Calculated properties

## CdAl$_{4}$As$_{4}$S (R3m)
r²SCAN results
heat of formation: -0.7 eV atom⁻¹

## BaLaAgTe$_{3}$ (Cmcm)
r²SCAN results
heat of formation: -1.6 eV atom⁻¹